Computed values

With transition-state theory on ωB97M-V//r2SCAN+rVV10, we obtain for the reaction O-H* + RuCpEt(CO)2 → O-RuEt(CO)2* + CpH (RuCpEt(CO)2 = dicarbonyl(cyclopentadienyl)(ethyl)ruthenium) at a full inhibitor layer of bis(dimethylamino)dimethylsilane (bound by SiMe2(NMe2)2 + H* → SiC4H12N* + C2H7N; 2.1 per nm²), less one molecule per cell, on a-SiO2 slab with 4.1 surface OH per nm² (1.45 nm² periodic slab, gas held at 10 Pa) (remark: not checked against measurements; one patch of a glass that a learned potential made; the reference layer relaxed to a lower form; the slab has a lower form; with estimated vibrations) a log10 of the site-normalised net rate (s⁻¹) at 150 °C, parallel reactions not considered of -18.7, a log10 of the site-normalised net rate (s⁻¹) at 250 °C, parallel reactions not considered of -15.6 and a log10 of the site-normalised net rate (s⁻¹) at 350 °C, parallel reactions not considered of -13.4.

With transition-state theory on rev-vdW-DF2//r2SCAN+rVV10, we obtain for the reaction Ru(chd)(CO)3 → Ru(chd)(CO)2* + CO* (Ru(chd)(CO)3 = tricarbonyl(1,3-cyclohexadiene)ruthenium) at a full inhibitor layer of acetylacetone (enol) (bound by Hacac → C5H7O2* + ½ H2; 2.7 per nm²), less one molecule per cell, on bare copper(111) (1.48 nm² periodic slab, gas held at 10 Pa) (remark: not checked against measurements; the inhibitors move aside, over an unknown barrier; the product can fall back, so it assumes a further step that takes 1 s; with estimated vibrations) a log10 of the site-normalised net rate (s⁻¹) at 150 °C, parallel reactions not considered of -2.3, a log10 of the site-normalised net rate (s⁻¹) at 250 °C, parallel reactions not considered of -4.6 and a log10 of the site-normalised net rate (s⁻¹) at 350 °C, parallel reactions not considered of -6.1.

With transition-state theory on r2SCAN+rVV10, we obtain for the reaction Mo(PhEt)2 → C16H19Mo* + H* (by C-H scission; Mo(PhEt)2 = bis(ethylbenzene)molybdenum) at a full inhibitor layer of butanethiol (bound by BuSH → C4H9S* + ½ H2; 6.1 per nm²), less one molecule per cell, on bare tungsten(110) (1.48 nm² periodic slab, gas held at 10 Pa) (remark: not checked against measurements; a structure isn't fully relaxed; an unconfirmed saddle; assumes that the H is carried off; the reference layer relaxed to a lower form; with estimated vibrations) a log10 of the site-normalised net rate (s⁻¹) at 150 °C, parallel reactions not considered of -11.7, a log10 of the site-normalised net rate (s⁻¹) at 250 °C, parallel reactions not considered of -10.1 and a log10 of the site-normalised net rate (s⁻¹) at 350 °C, parallel reactions not considered of -8.9.

With transition-state theory on optB88-vdW//r2SCAN+rVV10, we obtain for the reaction [C4H9O3P]H* + MoO2Cl2 → [C4H9O3P]MoO2Cl* + HCl at a full inhibitor layer of butylphosphonic acid (bound by BuPO3H2 → PC4H10O3* + ½ H2; 4.8 per nm²) on bare platinum(111) (1.67 nm² periodic slab, gas held at 10 Pa) (remark: not checked against measurements; a chelated product may be lower; with estimated vibrations) a log10 of the site-normalised net rate (s⁻¹) at 250 °C, parallel reactions not considered of -2.1, a log10 of the site-normalised net rate (s⁻¹) at 400 °C, parallel reactions not considered of -1.7 and a log10 of the site-normalised net rate (s⁻¹) at 550 °C, parallel reactions not considered of -1.4.

Calculations on the reaction MoCl5 → MoCl4* + Cl* at a full inhibitor layer of ethanol (bound by EtOH → C2H5O* + H*; 5.1 per nm²) on bare C54-TiSi2(001) (1.57 nm² cell, gas at 10 Pa) with transition-state theory on rev-vdW-DF2//r2SCAN+rVV10 (remark: not checked against measurements; from a constrained structure, not a true saddle; the adsorbed precursor is ionized, so this holds only at about one per cell; the inhibitors move aside, over an unknown barrier; the product can fall back, so it assumes a further step that takes 1 s; the slab has a lower form; the top may be a constrained point on the way into the layer; with estimated vibrations) yield a log10 of the site-normalised net rate (s⁻¹) at 250 °C, parallel reactions not considered of 2.1, a log10 of the site-normalised net rate (s⁻¹) at 400 °C, parallel reactions not considered of -1.4 and a log10 of the site-normalised net rate (s⁻¹) at 550 °C, parallel reactions not considered of -3.6.

Calculations on the reaction Mo(cht)(CO)2* + H2 → Mo(cht)(CO)2(H2) (which leaves the surface) on AlN(0001), with NH2 on three in four of the top Al atoms and NH3 on the rest, carrying the product of Mo(cht)(CO)3 → Mo(cht)(CO)2* + CO (1.00 nm² periodic slab, gas held at 10 Pa) with transition-state theory on rev-vdW-DF2//r2SCAN+rVV10 (remark: not checked against measurements; a higher saddle may lie on the way; an unconfirmed saddle; the polar slab has an unscreened field) yield a log10 of the site-normalised net rate (s⁻¹) at 150 °C, parallel reactions not considered of -3.3, a log10 of the site-normalised net rate (s⁻¹) at 250 °C, parallel reactions not considered of -1.9, a log10 of the site-normalised net rate (s⁻¹) at 350 °C, parallel reactions not considered of -0.9 and a log10 of the site-normalised net rate (s⁻¹) at 450 °C, parallel reactions not considered of -0.2.

Calculations on the reaction [C4H9S]* + ZrCl4 → Cl* + [C4H9S]ZrCl3 at a full inhibitor layer of butanethiol (bound by BuSH → C4H9S* + ½ H2; 5.6 per nm²) on TiN (100), bare (1.78 nm² periodic slab, gas held at 10 Pa) with transition-state theory on r2SCAN+rVV10 (remark: not checked against measurements; from a constrained structure, not a true saddle; in the adsorbed product the ligand only bridges to the surface; other bonds change too; the reference layer relaxed to a lower form; the top may be a constrained point on the way into the layer; with estimated vibrations) yield a log10 of the site-normalised net rate (s⁻¹) at 150 °C, parallel reactions not considered of -29.5, a log10 of the site-normalised net rate (s⁻¹) at 250 °C, parallel reactions not considered of -24.1 and a log10 of the site-normalised net rate (s⁻¹) at 350 °C, parallel reactions not considered of -20.4.

Calculations on the reaction O-H* + HfCl4 → O-HfCl3* + HCl at a full inhibitor layer of butanethiol (bound by BuSH + NH2* → C4H9S* + NH3; 3.8 per nm²), less one molecule per cell, on aminated (001) surface of monoclinic HfO2 with bridging NH2 and OH densities of 3.8 and 3.8 nm⁻², respectively (1.06 nm² periodic slab, gas held at 10 Pa) with transition-state theory on r2SCAN+rVV10 (remark: not checked against measurements; no saddle was found; the products lie above the transition state; the slab has a lower form; with estimated vibrations) yield a log10 of the site-normalised net rate (s⁻¹) at 150 °C, parallel reactions not considered of -6.0, a log10 of the site-normalised net rate (s⁻¹) at 250 °C, parallel reactions not considered of -1.6 and a log10 of the site-normalised net rate (s⁻¹) at 350 °C, parallel reactions not considered of 1.3.

Calculations on the reaction [C4H9O3P]H* + MoO2Cl2 → [C4H9O3P]MoOCl2(OH)* at a full inhibitor layer of butylphosphonic acid (bound by BuPO3H2 → PC4H10O3* + ½ H2; 5.4 per nm²), less one molecule per cell, on bare cobalt(0001) (1.47 nm² periodic slab, gas held at 10 Pa) with transition-state theory on rev-vdW-DF2//r2SCAN+rVV10 (remark: not checked against measurements; from a constrained structure, not a true saddle; the product can fall back, so it assumes a further step that takes 1 s; the top may be a constrained point on the way into the layer; with estimated vibrations) yield a log10 of the site-normalised net rate (s⁻¹) at 250 °C, parallel reactions not considered of -5.5, a log10 of the site-normalised net rate (s⁻¹) at 400 °C, parallel reactions not considered of -7.2 and a log10 of the site-normalised net rate (s⁻¹) at 550 °C, parallel reactions not considered of -8.3.

Calculations on the reaction Mo(CO)6 → Mo(CO)5* + CO* at a full inhibitor layer of acetic acid (bound by AcOH → C2H3O* + O* + ½ H2; 3.9 per nm²), less one molecule per cell, on bare molybdenum(110) (1.54 nm² periodic slab, gas held at 10 Pa) with transition-state theory on r2SCAN+rVV10 (remark: not checked against measurements; from a constrained structure, not a true saddle; no saddle was found; the product can fall back, so it assumes a further step that takes 1 s; with estimated vibrations) yield a log10 of the site-normalised net rate (s⁻¹) at 150 °C, parallel reactions not considered of 4.2, a log10 of the site-normalised net rate (s⁻¹) at 250 °C, parallel reactions not considered of 3.4 and a log10 of the site-normalised net rate (s⁻¹) at 350 °C, parallel reactions not considered of 0.5.

With transition-state theory on r2SCAN+rVV10, we obtain for the reaction RuO4 → RuO3* + O* at a full inhibitor layer of 1-hexyne (bound by BuCCH → C6H9* + ½ H2; 6.3 per nm²) on bare ruthenium(0001) (1.57 nm² periodic slab, gas held at 10 Pa) (remark: not checked against measurements; a higher saddle may lie on the way; from a constrained structure, not a true saddle; other bonds change too; the adsorbed precursor is ionized, so this holds only at about one per cell; the top may be a constrained point on the way into the layer; the top of the way in, as none of the reaction's own was located; with estimated vibrations) a log10 of the site-normalised net rate (s⁻¹) at 150 °C, parallel reactions not considered of -23.5, a log10 of the site-normalised net rate (s⁻¹) at 250 °C, parallel reactions not considered of -18.9 and a log10 of the site-normalised net rate (s⁻¹) at 350 °C, parallel reactions not considered of -15.7.

Calculations on the reaction Ru(PhEt)(Et-chd) → Ru(PhEt)* + Et-chd (Ru(PhEt)(Et-chd) = (1-ethyl-1,4-cyclohexadiene)(ethylbenzene)ruthenium) on wurtzite CoO(0001) with 5.7 bridging OH per nm² (a model of cobalt's native oxide) (1.40 nm² cell, gas at 10 Pa) with transition-state theory on optB88-vdW//r2SCAN+rVV10 (remark: r2SCAN+rVV10 missed its lab check on sticking probabilities; a lower path may exist; crowded by its periodic images; this method nearly closes the oxide's gap) yield a log10 of the site-normalised net rate (s⁻¹) at 150 °C, parallel reactions not considered of -0.6, a log10 of the site-normalised net rate (s⁻¹) at 250 °C, parallel reactions not considered of -0.7, a log10 of the site-normalised net rate (s⁻¹) at 350 °C, parallel reactions not considered of -0.7 and a log10 of the site-normalised net rate (s⁻¹) at 450 °C, parallel reactions not considered of -0.7.